DFT results

According to r²SCAN molecular dynamics, the recoil ejection of OH from the surface of hydroxylated α-Al2O3(0001), with 15.3 bridging OH per nm² (OH recoiling as a unit along the outward normal, bound to the surface by 2 O–Al bonds, its O initially 0.86 Å below the uppermost atom, 1.37 nm² supercell at 0 K) (remark: not checked against measurements; the fragment may still share charge with the slab where its flight was stopped) has an outward kinetic energy left to the OH once it has escaped (estimated after a recoil of 8.56 eV) of 0.07 eV.